First-principles data

When an isolated pair of neutral Cu and Y atoms (lowest electronic state found, spin-unrestricted) is calculated with scalar-relativistic Hartree-Fock (remark: unlike r2SCAN's), the twice the total spin projection (2S_z) at 2.2 Å is 2.
When a free pair of neutral neon and potassium atoms (lowest-lying state found, unrestricted orbitals) is calculated with scalar-relativistic r2SCAN, the twice the total spin projection (2S_z) at 1 Å is 1, the twice the total spin projection (2S_z) at 1.1 Å is 1, the twice the total spin projection (2S_z) at 1.2 Å is 1, the twice the total spin projection (2S_z) at 1.3 Å is 1, the twice the total spin projection (2S_z) at 1.4 Å is 1 and the twice the total spin projection (2S_z) at 1.5 Å is 1.
When a free pair of neutral cobalt and cesium atoms (lowest-lying state found, unrestricted orbitals) is calculated with scalar-relativistic PBE0 (remark: unlike r2SCAN's), the twice the total spin projection (2S_z) at 0.4 Å is 2 and the twice the total spin projection (2S_z) at 0.5 Å is 2.
When a free pair of neutral aluminum and calcium atoms (lowest-lying state found, unrestricted orbitals) is calculated with scalar-relativistic CCSD(T) (remark: unlike r2SCAN's), the twice the total spin projection (2S_z) at 1.1 Å is 1 and the twice the total spin projection (2S_z) at 2.6 Å is 1.
When a free pair of neutral iridium and lead atoms (lowest-lying state found, unrestricted orbitals) is calculated with scalar-relativistic ωB97M-V (remark: unlike r2SCAN's), the twice the total spin projection (2S_z) at 0.45 Å is 3.
When an isolated pair of neutral K and Nb atoms (lowest electronic state found, spin-unrestricted) is calculated with scalar-relativistic PBE0 (remark: unlike r2SCAN's), the twice the total spin projection (2S_z) at 0.3 Å is 4, the twice the total spin projection (2S_z) at 0.6 Å is 0.00 and the twice the total spin projection (2S_z) at 2 Å is 4.
We ran scalar-relativistic Hartree-Fock on a free pair of neutral carbon and tungsten atoms (lowest-lying state found, unrestricted orbitals) (remark: unlike r2SCAN's) and found that its twice the total spin projection (2S_z) at 0.5 Å is 2, its twice the total spin projection (2S_z) at 0.8 Å is 4 and its twice the total spin projection (2S_z) at 1 Å is 4.
We ran scalar-relativistic r2SCAN on a free pair of neutral antimony and bismuth atoms (lowest-lying state found, unrestricted orbitals) and found that its twice the total spin projection (2S_z) at 1 Å is 0.00, its twice the total spin projection (2S_z) at 1.1 Å is 0.00, its twice the total spin projection (2S_z) at 1.2 Å is 0.00, its twice the total spin projection (2S_z) at 1.3 Å is 0.00, its twice the total spin projection (2S_z) at 1.4 Å is 0.00 and its twice the total spin projection (2S_z) at 1.5 Å is 0.00.
When a free pair of neutral germanium and cesium atoms (lowest-lying state found, unrestricted orbitals) is calculated with scalar-relativistic r2SCAN (remark: spin-contaminated, so the true ground state's may differ), the twice the total spin projection (2S_z) at 0.5 Å is 1.
When a free pair of neutral technetium and palladium atoms (lowest-lying state found, unrestricted orbitals) is calculated with scalar-relativistic PBE0 (remark: unlike r2SCAN's), the twice the total spin projection (2S_z) at 1.6 Å is 1.
We ran scalar-relativistic LDA on a free pair of neutral xenon and thallium atoms (lowest-lying state found, unrestricted orbitals) (remark: unlike r2SCAN's) and found that its twice the total spin projection (2S_z) at 0.8 Å is 3.
We ran scalar-relativistic r2SCAN on a free pair of neutral sulfur and cesium atoms (lowest-lying state found, unrestricted orbitals) (remark: spin-contaminated, so the true ground state's may differ) and found that its twice the total spin projection (2S_z) at 0.25 Å is 3 and its twice the total spin projection (2S_z) at 0.3 Å is 1.